{"compound": "HBr on the fluorinated (001) surface of monoclinic HfO₂ carrying 7.6 bridging F atoms per nm²", "system": "not dissociated, surface concentration 0.95E14 cm-2", "method": "RPBE-D3//r2SCAN+rVV10", "remark": "not checked against measurements; one of several forms of this termination; the surface is metastable, as it has a lower form; at best metastable, as a reacted form is lower in r2SCAN+rVV10", "adsorption energy, defined as E(adsorbate/surface) − E(surface) − E(free adsorbate) [eV]": -0.42}
{"compound": "gaseous RuF(NH2)⁻", "system": "quartet, anion of: amidofluororuthenium", "method": "ωB97X-D3(BJ)", "zero-point energy correction [eV]": 0.673, "lowest harmonic frequency [cm⁻¹]": 124, "largest harmonic wavenumber [cm⁻¹]": 3611}
{"compound": "Si(100)(2×1) saturated with one OH/H pair per dimer (all OH on one side of the row)", "system": "reaction O-H* + HfCl4 → O-HfCl3* + HCl, 1.18 nm² surface unit cell, gas-phase pressure of 10 Pa", "method": "transition-state theory on optB88-vdW//r2SCAN+rVV10", "remark": "r2SCAN+rVV10 missed its lab check on sticking probabilities", "log10 of the net rate per site in s⁻¹ at 150 °C, ignoring competing reactions": 4.1, "log10 of the net rate per site in s⁻¹ at 250 °C, ignoring competing reactions": 4.0, "log10 of the net rate per site in s⁻¹ at 350 °C, ignoring competing reactions": 3.6, "log10 of the net rate per site in s⁻¹ at 450 °C, ignoring competing reactions": 3.1}
{"compound": "RuAl", "space_group": "Pm-3m", "system": "free-standing 1.04 nm thick (100) film, 7 atomic layers, both faces Al-terminated, 300 K, current along [010]", "method": "PBEsol + non-self-consistent spin-orbit coupling on rescaled r2SCAN geometries", "remark": "not checked against measurements", "ballistic conductance normalised to width [G₀/nm]": 10.8, "specific ballistic conductance G_b/A [×10¹⁵ S/m²]": 0.803, "ratio of ballistic conductance per cross-sectional area to that of the bulk": 0.635, "conductivity ratio σ/σ_bulk assuming equal, constant relaxation times": 0.580}